[r²SCAN + SOC] C18H14ClNO4 (space group P-1, triclinic): valence-band spin-splitting energy = 0.00 meV, linear-in-k valence-band spin-splitting parameter = 0.00 eV Å, conduction-electron spin splitting = 0.00 meV, conduction-band spin-splitting coefficient α = 0.00 eV Å
[r²SCAN] iron ruthenium gallium germanide Fe4Ru8Ga3Ge (space group R-3m, rhombohedral): average QTAIM charge of Fe = 0.63 e, average QTAIM charge of Ru = -0.51 e, average QTAIM charge of Ga = 0.44 e, average QTAIM charge of Ge = 0.25 e
[r²SCAN+rVV10] C9H6EuN3O7 (space group P-1, triclinic): magnetic moment = 0.23 μB per atom
[r²SCAN+rVV10] potassium sodium silver chloride KNa2AgCl4 (space group Cmcm, orthorhombic): cell volume per atom = 24.5 Å³/atom
[r²SCAN+U] calcium actinium cobalt oxide CaAc2CoO6 (space group P2_1/c, monoclinic): cell volume per atom = 13.3 Å³/atom
[r²SCAN] Y2Ru2B2C (space group C2/m, monoclinic): ε_2 at 0.5 eV excluding the intraband (Drude) term = 32, ε_2 at 0.75 eV excluding the intraband (Drude) term = 22, ε_2 at 1 eV excluding the intraband (Drude) term = 16, ε_2 at 1.25 eV excluding the intraband (Drude) term = 13, ε_2 at 1.5 eV excluding the intraband (Drude) term = 15, ε_2 at 2 eV excluding the intraband (Drude) term = 17
[r²SCAN] lanthanum iridium phosphide LaIr5P2 (space group Immm, orthorhombic): E_f = -0.73 eV/atom
[r²SCAN] TiPtP (space group P-62m): product of resistivity and electron mean free path along the least favourable axis = 20.6 ×10⁻¹⁶ Ω m², transport spin polarisation = -3 %
[r²SCAN] V5Ru2Rh intermetallic (space group I4/mmm, tetragonal): saturation magnetization = 0.20 T, spin polarization P at the Fermi energy = 69 %
[r²SCAN] Y3Cu2 (space group P4/mbm) (remark: metallic, and in good metals electrons carry most of the heat): bulk modulus divided by modulus of rigidity = 2.44, longitudinal acoustic velocity = 4.20 km s⁻¹, v_t = 2.16 km s⁻¹, mean sound speed = 2.42 km s⁻¹, Debye temperature θ_D = 251 K, κ_L,min = 0.58 W m⁻¹ K⁻¹
[r²SCAN+U+rVV10 shifted to the HSE06 gap] thallium iron chloride TlFeCl5 (space group P-1, triclinic): refractive index n (λ → ∞) = 1.92, high-frequency dielectric constant = 3.69, index of refraction n for 589 nm light = 2.03, Δn (long-wavelength limit) = 0.172, birefringence value (Δn) at λ = 589 nm = 0.234, constringence = 8.9
[r²SCAN] La2RuZn2 intermetallic (space group C2/m, monoclinic): CIE 1976 lightness = 81, color coordinate a* = 0.00, b* value = 2, chroma C* = 2
[r²SCAN] Ag4TeO5 (space group I4/m, tetragonal): cell volume per atom = 13.8 Å³/atom
[r²SCAN] barium silver ruthenium oxide Ba3AgRu2O9 (space group P-3m1, trigonal): Ru–O nearest-neighbor distance = 1.87 Å, Ag–O nearest-neighbor distance = 2.27 Å, Ba–O nearest-neighbor distance = 2.84 Å
[HSE06] SrHF (space group P4/nmm, tetragonal): calculated E_gap = 3.99 eV
[r²SCAN+U] CoMnP4O12 (space group C2/c, monoclinic): magnetic moment = 0.00 μB per atom